compound & symmetry & case & functional & result \\
\hline
ZrTiN₂ & C2 & - & HSE06 & density of states within about 0.4 eV of the Fermi energy 0.316 states/eV per atom \\
Co₃Si & P6₃/mmc & - & LDA & density of states within about 0.4 eV of the Fermi energy 1.392 states/eV per atom \\
PdCuSn₂ & P3̄m1 & neutral Sn-on-Cu antisite (Sn_{Cu}), 36 atoms/cell & r²SCAN & density of states within about 0.4 eV of the Fermi energy 0.324 states/eV per atom \\
In₂HgTe₂ & P1̄ & Cd substituting for In (Cd_{In}) (next to 2 Hg and 4 Te), 1 in every 12 substituted & r²SCAN & density of states within about 0.4 eV of the Fermi energy 0.329 states/eV per atom \\
HfTiMo2N2 & Imma & - & LDA & density of states within about 0.4 eV of the Fermi energy 0.504 states/eV per atom \\
Rh₇Sn & Fm3̄m & Si substituting for Sn (Si_{Sn}), 1 in every 4 substituted & HSE06 & density of states within about 0.4 eV of the Fermi energy 0.722 states/eV per atom \\
L21 TiCo₂Al & - & Re substituting for Al (Re_{Al}), 1 in every 8 substituted & optB86b-vdW & density of states within about 0.4 eV of the Fermi energy 0.637 states/eV per atom; spin polarisation of the electronic states near the Fermi level 33.12 %; total spin moment per cell 12.02 Bohr magnetons; largest atomic spin magnetic moment 0.943 Bohr magnetons \\
HfFeCo₄ & F4̄3m & - & LDA & density of states within about 0.4 eV of the Fermi energy 1.362 states/eV per atom; spin polarisation of the electronic states near the Fermi level -57.53 %; largest atomic spin magnetic moment 2.675 Bohr magnetons \\